At the SevenNet-l3i5+D3(BJ) (machine-learned potential) level, MgSeO4 (I-4) (+0.75% biaxial strain in the (001) plane) shows an E(ε) − E(0) of 0.066 meV atom⁻¹ and a mean in-plane stress σ$_{∥}$ (positive = tensile) of 0.080 GPa. According to PET-MAD-S 1.6 (machine-learned potential), SeZn (-3% uniaxial strain along [111]) has an E(ε) − E(0) of 6.845 meV atom⁻¹ and a uniaxial stress (tension positive) of -3.114 GPa. At the rVV10 level, Br$_{2}$CY$_{2}$ (R$\bar{3}$m) (+2.4% shear strain between [11-20] and [0001]) shows an E(ε) − E(0) of 0.456 meV atom⁻¹ and a shear stress τ of 0.252 GPa. According to r2SCAN, CuGa2AsS2 (I-4m2) (+2% uniaxial strain along [100], other dimensions held) has an E(ε) − E(0) of 3.458 meV atom⁻¹ and a uniaxial stress (tension positive) of 2.775 GPa. According to WC, geikielite (MgO$_{3}$Ti) (R$\bar{3}$) (-3.6% uniaxial strain along [1-100]) has an E(ε) − E(0) of 11.14 meV atom⁻¹ and a uniaxial stress (tension positive) of -9.450 GPa. At the PBEsol level, Mg$_{3}$O$_{8}$Si$_{2}$Zn (Cm) (+1% uniaxial strain along [001]) shows an E(ε) − E(0) of 0.781 meV atom⁻¹ and a uniaxial stress (tension positive) of 2.827 GPa. According to HSE06, CoIn$_{2}$Sc$_{3}$ (P4/mmm) (+2.4% biaxial strain in the (110) plane, other dimensions held) (remark: doubtful) has an E(ε) − E(0) of 12.77 meV atom⁻¹. At the r2SCAN level, CdSSeZn (P3m1) (-2.4% biaxial strain in the (0001) plane) shows an E(ε) − E(0) of 9.763 meV atom⁻¹ and a mean in-plane stress σ$_{∥}$ (positive = tensile) of -2.778 GPa. At the CHGNet 0.3.0 (machine-learned potential) level, A15 PtV$_{3}$ (Pm$\bar{3}$n) (+0.8% biaxial strain in the (001) plane) shows an E(ε) − E(0) of 1.305 meV atom⁻¹ and a mean in-plane stress σ$_{∥}$ (positive = tensile) of 1.972 GPa. At the r2SCAN level, AlSb (P6$_{3}$/mmc) (+2% biaxial strain in the (0001) plane, other dimensions held) (remark: doubtful) shows an E(ε) − E(0) of 7.859 meV atom⁻¹. At the AM05 level, Cl$_{6}$CsInPb (P312) (-2.4% uniaxial strain along [11-20]) shows an E(ε) − E(0) of 0.775 meV atom⁻¹ and a uniaxial stress (tension positive) of -0.253 GPa. According to TPSS, Al$_{2}$Y (P6/mmm) (-1% biaxial strain in the (0001) plane) (remark: doubtful) has an E(ε) − E(0) of 2.267 meV atom⁻¹.